Computed values

When KAuTe2 in P4/mbm (no spin) is calculated with r2SCAN+rVV10, the formation energy is -0.58 eV/atom. We ran r2SCAN+U on MnSn2O6 in P4_2/mnm and found that its density is 6.43 g/cm³. When K2CoVO4(OH) in Cc is calculated with r2SCAN+U, the volume is 15.4 Å³/atom. We ran DFT (r2SCAN) on LiV3O2N2 in P6_3/mmc and found that its density is 5.51 g/cm³, its energy above competing phases is -2 meV/atom, its cohesive energy is 5.83 eV/atom and its states at Fermi level is 0.08 per eV per atom.